Calculated properties

Task: estimate the RS-DDH result for Cs2InSb in P21/m (-1% uniaxial strain along [010]).
Answer: calculated smallest direct gap 0.974 eV